First-principles data

At the DFT (r2SCAN) level, the (11-20) surface of Sr2NiCuP2 (P-6m2) (9.9 Å film) shows a density of states within about 0.2 eV of the Fermi energy of 0.461 states/eV per atom. According to DFT (r2SCAN), the (11-20) surface of hafnium disilicide (P6222) (10.6 Å film) has a mean nearest-neighbor separation of 2.573 Å, a film thickness t from the outermost nuclear positions of 9.765 Å and a shortest interatomic distance d_min of 2.437 Å. According to hybrid DFT (HSE06), the (001) surface of Ge2 N1 Y4 (I4/mmm) (22.6 Å film) (remark: doubtful: it includes the strain energy of another functional's geometry) has a surface formation energy of 0.87 J m⁻². At the hybrid DFT (HSE06) level, the (100) surface of Se4 Sn1 Tl2 Zn1 (I-42m) (4.0 Å film) shows a surface formation energy of 0.18 J m⁻². At the DFT-LDA level, the (010) surface of Au7Ag5 (C2/m) (8.6 Å film) (remark: doubtful) shows a density of states within about 0.2 eV of the Fermi energy of 0.327 states/eV per atom. At the vdW-DF3-opt1 level, the (001) surface of Co4 Ga1 Se8 (F-43m) (15.0 Å film) shows a workfunction of 5.29 eV. At the DFT (PBEsol) level, C5 Ta3 Zr2 (I4/mmm) (remark: without LO-TO splitting) shows a highest optical phonon frequency at Γ of 650 cm⁻¹. At the DFT (r2SCAN) level, the (001) surface of Pd6AuIn5 (Immm) (13.6 Å film) shows a surface formation energy of 0.92 J m⁻². At the HISS level, the (100) surface of Ca2 Cu1 Fe1 O3 S1 (P4/nmm) (3.7 Å film) (remark: doubtful: the run may have ended in a false, metastable or unconverged electronic or spin state) shows a net magnetic moment μ of 0.60 μ_B/atom. At the hybrid DFT (HSE06) level, As substituting for Te in Pb4S2SeTe (P-1) (1 in 4) (remark: doubtful: it includes the strain energy of another functional's geometry) shows a substitutional energy of 1.52 eV. At the DFT (r2SCAN) level, the (001) surface of Sn1 V1 (I4/mmm) (7.4 Å film) (remark: doubtful) shows a density of states within about 0.2 eV of the Fermi energy of 0.798 states/eV per atom. According to DFT-LDA, the (11-20) surface of Cu1 Ge1 Sr1 (P63/mmc) (6.2 Å film) has a workfunction of 3.01 eV. According to SG4, V_Hf[0] in Hf1 Ir1 Rh2 (P4/mmm) (32-atom cell) has a density of states within about 0.4 eV of the Fermi energy of 0.966 states/eV per atom. At the hybrid DFT (HSE06) level, Ge substituting for As in Sc3AsS2 (C2/m) (1 in 5) shows a density of states within about 0.4 eV of the Fermi energy of 0.342 states/eV per atom. At the PBEsol+DMFT level, nickel metasilicate (C2/c) shows a largest screened d-shell local moment in the paramagnetic phase of 1.894 μ_B and a largest instantaneous d-electron local moment of 1.922 μ_B. According to DFT (PBEsol), Cr_Al in A15 triniobium aluminide (1 in 16) has a substitutional energy of 0.63 eV.